Simulation summary

CuAlTeS (space group I212121) / HSE06 / calculated bandgap: 1.9 eV